an adlayer of atomic N on Pt(111), 1.29 nm² cell by optB88-vdW//rev-vdW-DF2 → mean energy of formation per adsorbate from N$_2$(g) at 11.7 per nm² 1.29 eV, mean energy of formation per adsorbate from N$_2$(g) at 14.8 per nm² 1.52 eV
gas-phase reaction Nb(N(CH3)2)5 → NbH(N(CH3)2)4 + CH3NCH2 by ωB97M-V//PBE0-D3(BJ) (remark: not checked against measurements) → 298 K enthalpy of reaction 151.5 kJ/mol
decomposition of chemisorbed or physisorbed CH$_2$C(N)NH$_2$ to surface-bound CH$_2$C(N)NH and H on Ni/Si-terminated NiSi(111) by optB88-vdW//rev-vdW-DF2 (remark: the same calculation in rev-vdW-DF2 missed its lab check; the surface itself rearranges) → activation energy from the adsorbed reactant 1.17 eV
hydroxylated anatase TiO$_2$ (001) facet with 4.7 singly coordinated OH groups per nm², Ti atom (in C4H12N2Ti; bonded to 2 N, and to 3 O of the surface) of the adsorbed product of the step O-H* + O-Ti(NMe2)3* → (O)2Ti(NMe2)2* + HNMe2 (earlier: Ti(NMe2)4 binds at O-H and loses NMe2 as HNMe2), coverage 0.78 × 10¹⁴ cm⁻² by r²SCAN ΔSCF on r²SCAN+rVV10 geometries (remark: its lab check passed, but had no case like this; the real surface's full reconstruction is left out; its calibration, in a metal, may not carry over; the product may have lower forms; less sure for a transition metal in a compound) → BE(Ti 2p3/2) relative to E$_{vac}$ of the surface prior to adsorption (single-line experimental calibration) 462.34 eV